{"compound": "amorphous InGaZnO4 (a-InGaZnO4)", "system": "O atom (bonded to 1 Ga and 2 Zn; 3.82 Å from the defect) at interstitial H (charge +1; as a hydroxyl; nearest metals Ga at 2.3 Å, In at 2.7 Å, In at 2.8 Å, Ga at 2.8 Å and In at 3.0 Å)", "method": "LAK on r²SCAN geometries", "remark": "such values missed their lab check; a learned potential made the glass", "¹⁷O quadrupole coupling constant (C_Q) [MHz]": 4.44}